First-principles data

* the aqueous oxidation of the Ge-Si bond of GeH2(SiH3)-SiH3 (a cluster model of SiGe) by peracetic acid, 3 further explicit waters, etchant at 1 mol/L, one-step oxidation: B3LYP-D4/C-PCM (remark: this method missed its lab check; ωB97M-V's barriers for Ge and SiGe are far above those from measured etch rates) Gibbs energy rise at 25 °C (between the two points that set ωB97M-V's barrier) 104.7 kJ/mol
* theta-Al2O3, Si_Al–H_i, most stable configuration of each charge state: HSE06 hybrid DFT (remark: not checked against measurements) relaxation volume (charge 0) 1.3 Å³, slope of the formation energy with tensile biaxial strain in the (001) plane (charge 0) 14 meV/%, slope of the formation energy with tensile strain under uniaxial stress along [100] (charge 0) -46 meV/%
* pair of neutral K and La atoms in vacuum, pair energy minus the sum of the isolated-atom energies, lowest state found: scalar-relativistic ωB97M-V (remark: not checked against measurements) interaction energy (2 Å apart) 6.001 eV, interaction energy (2.2 Å apart) 2.876 eV, interaction energy (2.4 Å apart) 1.299 eV, interaction energy (2.6 Å apart) 0.505 eV, interaction energy (2.8 Å apart) 0.076 eV, interaction energy (3 Å apart) -0.180 eV
* gas-phase reaction BH2(nPr) → BH2 + nPr: a collision-limit estimate on CCSD(T)//PBE0-D3(BJ) (remark: not checked against measurements) log10 of an upper bound on the high-pressure rate constant in s⁻¹ (200 °C) -28.0, log10 of an upper bound on the high-pressure rate constant in s⁻¹ (300 °C) -19.9, log10 of an upper bound on the high-pressure rate constant in s⁻¹ (400 °C) -14.2